r2SCAN+rVV10 predicts that the reaction C4H9S* → C4H8 + S* + H* at a full inhibitor layer of butanethiol (bound by BuSH + NH2* → C4H9S* + NH3; 3.8 per nm²) on aminated monoclinic HfO₂(001) surface with 3.8 NH₂ and 3.8 OH groups per nm² (all in bridging sites) (1.06 nm² cell) (remark: this method missed its lab check on layers' densities and losses; other bonds change too; the slab has a lower form) has a reaction energy excluding product desorption of 1.75 eV, an energy of reaction to the separated products of 2.20 eV and a by-product desorption energy of 0.45 eV.
rev-vdW-DF2//r2SCAN+rVV10 gives the reaction RuH(dmpd)* + H2 → RuH2* + Hdmpd on Si(100)-(2×1), with one H on each dimer atom, carrying the product of Si-H* + Ru(dmpd)2 → Si-Ru(dmpd)* + Hdmpd (with further changes of bonds) (1.18 nm² cell) (remark: not checked against measurements; a higher saddle may lie on the way; other bonds change too; the precursor's own reaction is doubtful) a ΔE_TS (vs. separated reactants) of 0.91 eV.